At the ωB97X-D3(BJ) level, gaseous Nb(tBu)Cl4⁺ (doublet, in loosely held pieces, cation of: (tert-butyl)tetrachloroniobium) shows a shortest Nb-Cl distance of 2.238 Å.